Simulation summary

When hydrogen atom transfer from adsorbed BH2N(C(CH3)(NCH(CH3)2))(CH(CH3)2) to the Cu(111) surface leaving adsorbed BHN(C(CH3)(NCH(CH3)2))(CH(CH3)2) is calculated with rev-vdW-DF2, the boron-hydrogen distance in the activated complex (bond being broken) is 1.88 Å, the magnitude of the TS imaginary frequency with the slab atoms held fixed is 700 cm^-1, the net adsorbate charge at the transition state from Bader analysis is -0.29 e and the zero-point energy contribution to the forward activation barrier is -0.10 eV.